Calculated properties

Q: What does r2SCAN give for triclinic NaSi2BO6 [P1, triclinic]?
A: The static k value is 5.0.

Task: estimate the r2SCAN result for Bi2ZnPdO6 [C2/c].
Answer: static k value 39.5